{"formula": "ZnHg3Te4", "sg": "R3m", "xc": "r2SCAN meta-GGA", "remark": "doubtful", "mean lattice thermal conductivity at 300 K [W/(m K)]": 0.925, "lattice thermal conductivity along the c axis at 300 K [W/(m K)]": 0.687, "mean lattice thermal conductivity at 300 K with a single isotope of each element [W/(m K)]": 0.929}
{"formula": "Ca3Si5", "sg": "P-62m, No. 189", "xc": "r2SCAN meta-GGA", "volume [Å³/atom]": 22.3}
{"formula": "ordered Ge0.3Si0.7", "sg": "R3m, No. 160", "case": "+1.5% biaxial strain in the (0001) plane, other dimensions held", "xc": "r2SCAN meta-GGA", "lowest optical phonon at the zone centre (negative if imaginary) [cm⁻¹]": 66.31}
{"formula": "BaAuO4", "sg": "P-1", "case": "on the lattice of BaCuO4", "xc": "TASK", "computed smallest direct gap [eV]": 1.127}
{"formula": "NbTaCN", "sg": "R3m, No. 160", "xc": "GGA-PBEsol", "density of states within about 0.2 eV of the Fermi level [states/eV per atom]": 0.295, "mean Fermi velocity [10⁵ m/s]": 7.751, "Drude plasma energy (mean over directions) [eV]": 7.064, "Drude plasma energy (in the basal plane) [eV]": 7.988, "Drude plasma energy (along c) [eV]": 4.700, "resistivity times mean free path, ρλ (mean over directions) [10⁻¹⁶ Ω m²]": 8.562}
{"formula": "LaCO3F", "sg": "P-62m, No. 189", "case": "+1.2% shear strain between [0001] and [11-20]", "xc": "r2SCAN meta-GGA", "computed smallest direct gap [eV]": 4.891}
{"formula": "NbSiP", "sg": "P4/nmm, No. 129", "xc": "PBEsol+DMFT", "largest lasting moment of a d shell in the paramagnet [μB]": 0.000, "largest instantaneous moment of a d shell [μB]": 1.696, "mass enhancement of the quasiparticles": 1.045}
{"formula": "Lu2MgGeO6", "sg": "R3, No. 146", "xc": "TASK", "remark": "doubtful", "hole mass (harmonic mean over directions) [m_e]": 2.252}
{"formula": "RuTaN", "sg": "P4/nmm, No. 129", "xc": "GGA-PBEsol", "volume [Å³/atom]": 11.8}
{"formula": "CuSrGe2Si", "sg": "I4mm, No. 107", "xc": "r2SCAN meta-GGA", "resistivity from phonons at 300 K (in the basal plane) [μΩ cm]": 10.67, "resistivity from phonons at 300 K (along c) [μΩ cm]": 75.08, "electron-phonon coupling constant λ": 0.427, "electrons' mean free path at 300 K [nm]": 14.12}
{"formula": "MgLiRbSe2", "sg": "I-4m2, No. 119", "xc": "DD-r²SCANH", "computed smallest direct gap [eV]": 4.637}
{"formula": "CaAlLaAg", "sg": "P4mm", "xc": "HSE06 hybrid DFT", "computed band gap [eV]": 0.00}